Computed values

formula; case; theory; remark; result
Si0.5Ge0.5(100)-(2×1), with one H on each dimer atom; "C atom (in C2H2F3O2; bonded to H, 2 O and C) of reacted CF3COOH (turned into C2H2F3O2 (with H from the slab, on Si)), coverage 0.82 per nm²"; PBEsol ΔSCF on r2SCAN+rVV10 geometries; "one random arrangement of the alloy; other products may be lower"; BE(C 1s) relative to E_vac of the surface prior to adsorption (single-line experimental calibration) 293.07 eV
a-InGaZnO4; "O atom (bonded to 3 In and 1 Ga; 2.63 Å from the defect) at interstitial H (charge -1; as H on metal; nearest metals Ga at 1.6 Å, Ga at 2.6 Å, In at 2.7 Å, Zn at 2.9 Å and Ga at 3.0 Å)"; DFT-r2SCAN; "such values missed their lab check; a learned potential made the glass; usually not the lowest form at this charge"; "¹⁷O quadrupole coupling constant (C_Q) -2.38 MHz; ηQ 0.48"
gas-phase reaction MoOF4 + C6H5OH → MoO(OC6H5)F3 + HF; "second reactant: a molecular model of a phenolic hydroxyl; surface modeled: an oxidised carbon mask, or a resist"; PW6B95-D3(BJ)//ωB97X-D3(BJ); not checked against measurements; ΔH‡ (298 K, singlet path, vs. separated reactants) 21.2 kJ mol⁻¹
clean W(110); "reaction Hf(MeCp)2Me(OMe) → Hf(MeCp)2(OMe)* + Me* (Hf(MeCp)2Me(OMe) = methoxo(methyl)bis(methylcyclopentadienyl)hafnium) at a full inhibitor layer of (dimethylamino)trimethylsilane (bound by SiMe3(NMe2) → SiC5H14N* + ½ H2; 2.0 per nm²), in-plane cell area 1.48 nm²"; r2SCAN+rVV10; "an unconfirmed saddle; the inhibitors move aside, over an unknown barrier"; "dTS(Hf–C), reacting atoms 3.08 Å; dTS(C–W), reacting atoms 2.67 Å"
Ir3 adsorbed on clean wurtzite ZnO(10-10); -; r2SCAN+rVV10; "this method missed its lab check; reactions weren't searched for, so a lower one may exist"; energy difference E(surface bonds broken) − E(lowest intact form) -1.25 eV
amorphous indium gallium zinc oxide with an atomic ratio of In:Ga:Zn = 3:1:2; "O atom (neighbours In at 2.10 Å (which has 6 O), In at 2.14 Å (6 O), In at 2.18 Å (6 O); 3.24 Å from the defect) at interstitial H (charge -1; as H on metal; nearest metals In at 1.8 Å, Zn at 1.8 Å, In at 2.8 Å, Zn at 2.8 Å and Zn at 3.0 Å)"; r2SCAN ΔSCF; "not checked against measurements; a learned potential made the glass; usually not the lowest form at this charge; includes a lasting rearrangement of the glass; without the cell's charged background, about 0.2 eV higher per unit of positive charge"; ΔEB(O 1s) with respect to the pristine-film O average -0.77 eV
reaction RuH2(PF3)4(g) → Ru(s) + 4 PF3(g) + H2(g); -; rev-vdW-DF2; this method missed its lab check, putting depositions too far uphill; "ΔEel for the reaction 2.13 eV; ΔG at 200 °C with each gas at 1 bar -1.04 eV; ΔG at 300 °C with each gas at 1 bar -1.64 eV; ΔG at 400 °C with each gas at 1 bar -2.23 eV"
elementary step HCO* + * → CH* + O* on Rh(111); -; rev-vdW-DF2; this method missed its lab check; reaction barrier measured from the adsorbed reactant 1.28 eV
clean (-111) surface of monoclinic HfO2; ordered monolayer of the thiol C11H22S (R-SH → RS* + H*, R = undec-10-enyl, H* on a surface anion), 2.29 × 10¹⁴ molecules/cm², 1 per cell; optB88-vdW on rev-vdW-DF2 geometries; not checked against measurements; monolayer formation energy per molecule from the uncoated substrate and the vapor (negative values favorable) -2.76 eV
[Cu(H2O)4]⁺(aq) + CO3²⁻(aq) ⇌ [Cu(CO3)(H2O)2]⁻(aq) + 2 H2O; ligand, in any protonation state: carbonate; DLPNO-CCSD(T)/CBS//B3LYP-D4 plus ωB97M-V/SMD solvation with no outer waters; "the same calculation in ωB97M-V/SMD missed its lab check; the method's mean absolute error on like measurements is 9.5 log units"; decadic logarithm of the complexation constant at 25 °C 15.9
AlCl3(a) → AlCl2(a) + Cl(a) on NiAl(110)-Al/Ni; -; optB88-vdW//rev-vdW-DF2; the same calculation in rev-vdW-DF2 missed its lab check; "reaction barrier measured from the adsorbed reactant 0.40 eV; energy of the activated complex relative to the reactant in the gas phase -1.33 eV"
gaseous Cr(PF3)3; name: tris(trifluorophosphine)chromium; r2SCAN-D4//ωB97X-D3(BJ); "not checked against measurements; a ground state's spin is unsure"; "ionisation energy (vertical) 7.33 eV; AIE 6.33 eV; vertical electron affinity 1.60 eV; adiabatic electron affinity EA_ad 2.02 eV; vertical detachment energy of the anion 2.35 eV"
silicon (100)-(2×1) with a single chlorine on each dimer atom, after 3.4 Cl per nm² are replaced by fluorine; removal of one surface atom as SiF4(g), 1.18 nm² slab cell; HSE06//r2SCAN+rVV10; "not checked against measurements; an upper bound"; removal energy of the most easily removed site found, with surface species providing any ligands 4.80 eV
H2* on Si-terminated TiSi2(021) (C49 phase, cell with a < c < b); -; rev-vdW-DF2; -; H–H bond length in the adsorbate 0.75 Å
amorphous SiO2 with 4.1 OH per nm²; "reaction [C2H3O2]* + Hf(MeCp)2Me(OMe) → Me* + [C2H3O2]Hf(MeCp)2(OMe) (Hf(MeCp)2Me(OMe) = methoxo(methyl)bis(methylcyclopentadienyl)hafnium) at a full inhibitor layer of acetic acid (bound by AcOH + OH* → C2H3O2* + H2O; 3.4 per nm²), less one molecule per cell,, 1.45 nm² cell"; HSE06-D3(BJ)//r2SCAN+rVV10; "not checked against measurements; one patch of a glass that a learned potential made; the slab has a lower form"; ΔEr for forming the adsorbed products from the non-interacting reactants -1.50 eV
Ir(111)-(2×2) with 0.25 ML of O in fcc sites; "surface Ir atom (bonded to 9 Ir, and to Cl of the adsorbate; 1.2 Å below the adsorbate-free surface's top heavy atom; one of 3 alike) beside reacted Cl2 (split into 2 × Cl (on Ir)), surface coverage 0.98 nm⁻²"; r2SCAN ΔSCF on r2SCAN+rVV10 geometries; other products may be lower; "Ir 4f7/2 core-level binding energy (CLBE, Fermi-level reference, aligned to one measured peak) 60.62 eV; Ir 4f7/2 chemical shift referenced to the substrate's own Ir 4f7/2 line -0.18 eV; Ir 4f7/2 core-level shift excluding final-state screening, relative to the same line of the substrate -0.20 eV; final-state (screening) contribution to the Ir 4f7/2 binding energy shift from the substrate line 0.02 eV"
4H-SiC; substitutional iron on the silicon site, 4H polytype, charge -2, spin 2, on the hexagonal site of Si, about Cs symmetry, nucleus: Si with 4 C at 1.81 to 1.91 Å, 3.08 Å from the atom with the most spin; DFT-HSE06; "sensitive to the k-mesh; the isotropic part lacks core polarization"; "A_iso(²⁹Si) -5.33 MHz; anisotropic ²⁹Si hyperfine constant b (A∥ = a + 2b) -0.56 MHz"
AlMe3 adsorbed on bare ZrN(100); coverage 0.73 per nm², intact; vdW-DF2; "the same calculation in r2SCAN+rVV10 missed its lab check; counts from the monomer, though the vapour can be largely dimers"; adsorption energy, negative when adsorption is favourable -1.64 eV
wurtzite-type AlN with magnesium substituted on 25% and titanium on 25% of the cation sites; stress-free, single Al24Mg12Ti12N48 special quasirandom structure, collective polarization reversal through the hexagonal-BN-like intermediate; DFT (LDA); "the same calculation in r2SCAN+rVV10 missed its lab check; probably an upper bound; real films switch at far lower fields"; "intrinsic coercive field for forward switching, from the steepest slope of the energy path 6.6 MV/cm; backward intrinsic coercive field (maximum-slope estimate from the switching path) 7.2 MV/cm"
aqueous conversion of [Sr(NO3)(H2O)8]⁺ (capped square antiprismatic, singlet, ligand bound by 1 O) to [Sr(NO3)(H2O)6]⁺ (dodecahedral, singlet, ligand bound by 2 O); "balanced by liquid water; ligand, in any protonation state: nitrate"; LC-ωPBE-D3(BJ)/SMD//B3LYP-D4 with no outer waters; not checked against measurements; ΔG⦵ at 25 °C -22.6 kJ mol⁻¹
the reaction 3 Ni2Si(s) + Si3H8(g) → 6 NiSi(s) + 4 H2(g); -; rev-vdW-DF2; not checked against measurements; "ΔEel for the reaction -1.95 eV; ΔG at 200 °C with each gas at 1 bar -3.32 eV; ΔG at 300 °C with each gas at 1 bar -3.57 eV; ΔG at 400 °C with each gas at 1 bar -3.83 eV"
•Ga≡N3 defect near the interface of SiO2 on polar-face GaN; 0.7 Å into the GaN from interface 1, the Ga face, (0001), of GaN against SiO2, total charge 0, reaction: among the atoms of Ga• + HF, a step that breaks N-Ga, Ga-F and O-H and forms Ga-H, Ga-F and Ga-O; DFT-r2SCAN; "one path at one site in one model; not checked against measurements"; reaction energy, ΔE 1.19 eV
the bcc Mo(110) / C40 VSi2(0001) junction; listed from the bottom up, matched at 10:4 surface cells, strained by up to 0.8%, each crystal's close-packed rows turned from the last one's by 4°; PBEsol + Landauer transport; "the same calculation in r2SCAN missed its lab check on sharp joins of pure metals; an idealized interface"; "ASR (area-specific resistance) 2.33 fΩ m²; mean electron reflectivity seen from the lower Mo 78.5 %; mean interface reflection probability for electrons from the upper VSi2 41.9 %; ballistic Landauer conductance per unit area 0.2582 ×10¹⁵ S/m²"
orthorhombic Hf0.5Zr0.5O2 thin film between (111)-oriented TiN electrodes, with 5.6 additional oxygen atoms per square nanometer; "O atom (bonded to 2 Zr at 2.13 to 2.16 Å and 2 Hf at 2.17 to 2.22 Å; 2.9 Å from the defect's centre; 4.3 Å into the orthorhombic Hf0.5Zr0.5O2 from the electrode's outer plane that the polarization points towards) at C on O's site (1.4 Å outside the electrode's outer plane that the polarization points towards) in a stack"; DFT-r2SCAN; "one small model of the interface; the oxide has a head-to-head domain wall"; "ground-state Bader charge of O -1.38 e; electron accumulation on the atom upon its core ionization, counted over bands within approx. 1 eV of the Fermi level 0.00"